Crystal & Case & Method & Remark & Result \\
\hline
N in a subsurface interstice of the Mo/Si-terminated tetragonal MoSi$_2$(110) slab & the most weakly bound atom of an adsorbed layer of 9.3 N atoms/nm² (5 per cell), with the others left on the surface, most stable site up to 2.15 Å deep & rev-vdW-DF2 & the layer reconstructs the surface, and other reconstructions may be lower; a whole plane shifted sideways, so it may depend on the slab's size & ν$_{min}$(N) (lowest of 3 modes, fixed host) 446 1/cm; N vibrational frequency (second highest of three modes, frozen lattice) 536 1/cm; N vibrational frequency (highest of three modes, frozen lattice) 713 1/cm \\
an O vacancy near the interface of amorphous SiO2 on monolayer MoS2 & 4.1 Å into the amorphous SiO2 from interface 1, at a site bonded to 2 Si & TASK & one site in one model; a metastable level in HSE06; includes a wider rearrangement of the stack; the same calculation in HSE06 missed its lab check & (+2/+1) charge transition level above the VBM of monolayer MoS$_2$ 0.17 eV \\